Within r²SCAN ΔSCF on r²SCAN+rVV10 geometries, a C atom (in C4H12NSi; bonded to 2 H, N and C; C-N 1.48 Å, C-C 1.52 Å) of the adsorbed product of the step O-H* + SiH2(NEt2)2 → O-SiH2(NEt2)* + HNEt2 on hydroxylated m-HfO2(-111) surface with terminal OH, bridging OH and H2O coverages of 2.3, 2.3 and 2.3 nm⁻² (coverage 0.76 per nm²) (remark: not checked against measurements; the product may have lower forms) is found to have a C 1s CLS relative to the free SiH2(NEt2)2 molecule, C bound to 2 H, N and C of -0.42 eV, an initial-state part of the C 1s shift (relative to C bonded to 2 H, N and C in gaseous SiH2(NEt2)2) of 0.62 eV and a final-state (screening) part of the C 1s shift (relative to C bonded to 2 H, N and C in gaseous SiH2(NEt2)2) of -1.04 eV.
A C atom (bonded to 2 H and 2 C; C-C 1.52 to 1.53 Å) of intact adsorbed BuPO3H2 on SiO2 (amorphous, 4.1 surface F per nm²) (coverage 0.69 per nm²) was studied in r²SCAN ΔSCF on r²SCAN+rVV10 geometries (remark: not checked against measurements; one small patch, and a learned potential made the glass; the surface is metastable, as it has a lower form), where its core-level C 1s binding-energy shift (relative to C bonded to 2 H and 2 C in gaseous BuPO3H2, 1.52 and 1.53 Å from its heavy neighbours) equals 0.50 eV, its initial-state part of the C 1s shift (relative to C bonded to 2 H and 2 C in gaseous BuPO3H2, 1.52 and 1.53 Å from its heavy neighbours) equals 1.24 eV and its final-state (screening) part of the C 1s shift (relative to C bonded to 2 H and 2 C in gaseous BuPO3H2, 1.52 and 1.53 Å from its heavy neighbours) equals -0.74 eV.
Within r²SCAN ΔSCF on r²SCAN+rVV10 geometries, a C atom (in C4H10O2Si; bonded to 2 H, O and C; one of 2 alike) of the adsorbed product of the step O-H* + O-Si(OEt)3* → (O)2Si(OEt)2* + EtOH (earlier: Si(OEt)4 binds at O-H and loses OEt as EtOH) on hydroxylated α-Al2O3(0001) (15.3 bridging OH/nm²) (coverage 0.73 per nm²) (remark: not checked against measurements; the product may have lower forms) is found to have a core-level C 1s binding-energy shift relative to C bonded to 2 H, O and C in gaseous Si(OEt)4 of -0.86 eV, an initial-state part of the C 1s shift (relative to C bonded to 2 H, O and C in gaseous Si(OEt)4) of -0.07 eV and a final-state (screening) part of the C 1s shift (relative to C bonded to 2 H, O and C in gaseous Si(OEt)4) of -0.79 eV.